Simulation summary

formula, symmetry, functional, remark, formation energy [eV per atom]
Ga5Al2Sb7, No. 119, PET-MAD-S 1.6+D3(BJ) (machine-learned potential), -, -0.22
Ba2Hg2PBiO, No. 8, LDA, doubtful: it includes the strain energy of another functional's geometry, -1.11
MnRhP, No. 189, r2SCAN, -, -0.75
TaRhAl5, P4/mmm, AM05, -, -0.40
V2Rh3, No. 139, r2SCAN, -, -0.36
CaPbAl2O5, No. 8, r2SCAN, doubtful: it includes the strain energy of another functional's geometry, -2.80
CaMg3Hf4Co6, No. 6, PET-OMat-S (machine-learned potential), -, -0.01
C8H18As2O4, No. 12, r2SCAN+rVV10, -, -0.35
Ru2RhAl4, No. 166, r2SCAN, -, -0.68
Ta5Mo, P-3m1, RPA@r2SCAN, -, -0.04
Ba4Hf3S10, No. 139, r2SCAN, -, -2.19
SnCd3Se4, No. 13, OFR2, doubtful: it includes the strain energy of another functional's geometry, -0.55